DFT results

compound, symmetry, case, theory, calculated smallest valence-to-conduction band gap at the same k-point [eV]
BaIO6RbSr, R3, -, rMS-RPBEl, 2.950
Pt2S4Se2Sn, P3m1, -3% [1-100] uniaxial strain, r2SCAN+D3(BJ), 1.105